DFT results

DFT (PBEsol) gives a 2D form of TaWS$_4$ (tantalum tungsten sulfide) (+0.75% in-plane uniaxial strain perpendicular to the shortest lattice vector) a resulting in-plane strain in the transverse direction of -0.185 %. r2SCAN meta-GGA gives a 2D form of WReS$_4$ (tungsten rhenium sulfide) (uniaxial strain of +1% parallel to the shortest primitive vector) a resulting in-plane strain in the transverse direction of -0.677 %. DFT (PBEsol) predicts that a 2D form of NbWS$_4$ (niobium tungsten sulfide) (+2% in-plane uniaxial strain perpendicular to the shortest lattice vector) has a resulting in-plane strain in the transverse direction of -0.499 %. DFT (PBEsol) predicts that a 2D form of NbW$_3$S$_8$ (niobium tungsten sulfide) (uniaxial strain of +1.2% parallel to the shortest primitive vector) has a resulting in-plane strain in the transverse direction of -0.286 %. DFT-LDA predicts that a 2D form of ordered TiS$_{1.5}$Se$_{0.5}$ (uniaxial strain of -1% parallel to the shortest primitive vector) has a resulting in-plane strain in the transverse direction of 0.331 %. DFT (PBEsol) gives a 2D form of HfZrO$_3$Te (uniaxial strain of -1% parallel to the shortest primitive vector) a resulting in-plane strain in the transverse direction of 0.114 %. DFT-LDA predicts that a 2D form of Ga$_4$N$_3$Cl$_3$ (uniaxial strain of +2% parallel to the shortest primitive vector) has a resulting in-plane strain in the transverse direction of -0.805 %. DFT (PBE) predicts that a 2D form of ordered BiBr$_{1.5}$I$_{1.5}$ (+4.8% in-plane uniaxial strain perpendicular to the shortest lattice vector) has a resulting in-plane strain in the transverse direction of -1.808 %. DFT (PBEsol) gives a 2D form of TiNI (uniaxial strain of +4% parallel to the shortest primitive vector) a resulting in-plane strain in the transverse direction of -1.228 %. DFT (PBEsol) gives a 2D form of YCI (uniaxial strain of +1.5% parallel to the shortest primitive vector) a resulting in-plane strain in the transverse direction of -0.236 %. DFT (PBE) gives a 2D form of TaWSe$_4$ (tantalum tungsten selenide) (+0.5% in-plane uniaxial strain perpendicular to the shortest lattice vector) a resulting in-plane strain in the transverse direction of -0.098 %. DFT (PBE) predicts that a sheet of Nb2SnMoS8 (+0.8% uniaxial strain along a shortest lattice vector) has a resulting in-plane strain in the transverse direction of -0.299 %. DFT (PBEsol) predicts that a 2D form of ZrSnS$_2$Se$_2$ (uniaxial strain of +2% parallel to the shortest primitive vector) has a resulting in-plane strain in the transverse direction of -0.543 %. DFT-LDA predicts that a 2D form of Zr$_2$SnPtSe$_8$ (zirconium tin platinum selenide) (uniaxial strain of -0.8% parallel to the shortest primitive vector) has a resulting in-plane strain in the transverse direction of 0.216 %. r2SCAN meta-GGA gives a 2D form of ordered W$_{0.25}$Mo$_{0.75}$O$_3$ (+0.5% in-plane uniaxial strain perpendicular to the shortest lattice vector) a resulting in-plane strain in the transverse direction of -0.049 %. DFT (PBEsol) predicts that a 2D form of NbMoS$_4$ (niobium molybdenum sulfide) (+2% in-plane uniaxial strain perpendicular to the shortest lattice vector) has a resulting in-plane strain in the transverse direction of -0.489 %. DFT (PBEsol) predicts that a 2D form of MnI$_2$ (manganese iodide) (uniaxial strain of +2% parallel to the shortest primitive vector) has a resulting in-plane strain in the transverse direction of -0.593 %. DFT (PBEsol) gives a 2D form of Sb$_2$Se$_3$ (uniaxial strain of +1% parallel to the shortest primitive vector) a resulting in-plane strain in the transverse direction of -0.496 %. DFT (PBEsol) gives a 2D form of Ni$_2$PClBr$_2$ (+1.5% in-plane uniaxial strain perpendicular to the shortest lattice vector) a resulting in-plane strain in the transverse direction of -0.036 %. DFT (PBE) predicts that a 2D form of ordered W$_{0.5}$Mo$_{0.5}$S$_2$ (uniaxial strain of +0.75% parallel to the shortest primitive vector) has a resulting in-plane strain in the transverse direction of -0.175 %. DFT (PBEsol) predicts that a 2D form of ordered Cd$_{0.5}$Zn$_{0.5}$F$_2$ (uniaxial strain of +1.2% parallel to the shortest primitive vector) has a resulting in-plane strain in the transverse direction of -0.424 %. DFT (PBE) gives a 2D form of ordered Hg$_{0.5}$Zn$_{0.5}$Cl$_2$ (+0.75% in-plane uniaxial strain perpendicular to the shortest lattice vector) a resulting in-plane strain in the transverse direction of -1.085 %. DFT (PBEsol) gives a sheet of HfNbSeSTe2 (+4.8% uniaxial strain in its plane, at right angles to a shortest lattice vector) a resulting in-plane strain in the transverse direction of -1.289 %. DFT (PBE) predicts that a 2D form of V$_2$O$_5$ (vanadium oxide) (uniaxial strain of -1.2% parallel to the shortest primitive vector) has a resulting in-plane strain in the transverse direction of 1.100 %. DFT (PBE) predicts that a 2D form of ordered W$_{0.5}$Mo$_{0.5}$Te$_2$ (uniaxial strain of +1.5% parallel to the shortest primitive vector) has a resulting in-plane strain in the transverse direction of -0.312 %. DFT (PBEsol) gives a 2D form of ordered MoS$_{0.5}$Se$_{1.5}$ (uniaxial strain of -3% parallel to the shortest primitive vector) a resulting in-plane strain in the transverse direction of 0.617 %. DFT (PBEsol) gives a 2D form of InSe (indium selenide) (uniaxial strain of +1% parallel to the shortest primitive vector) a resulting in-plane strain in the transverse direction of -0.083 %. DFT (PBEsol) predicts that a 2D form of P$_2$Se$_3$ (+2% in-plane uniaxial strain perpendicular to the shortest lattice vector) has a resulting in-plane strain in the transverse direction of -1.711 %. DFT (PBE) gives a sheet of HfPtS2Te2 (-0.75% uniaxial strain along a shortest lattice vector) a resulting in-plane strain in the transverse direction of 0.129 %. DFT (PBEsol) gives a sheet of As2S3 (+2% uniaxial strain in its plane, at right angles to a shortest lattice vector) a resulting in-plane strain in the transverse direction of -1.723 %. DFT (PBEsol) predicts that a 2D form of ordered AsSeBr$_{0.25}$Cl$_{0.25}$I$_{0.5}$ (uniaxial strain of +2.25% parallel to the shortest primitive vector) has a resulting in-plane strain in the transverse direction of -1.364 %. DFT-LDA predicts that a 2D form of MgSn$_2$O$_3$ (magnesium tin oxide) (uniaxial strain of +1% parallel to the shortest primitive vector) has a resulting in-plane strain in the transverse direction of 0.007 %.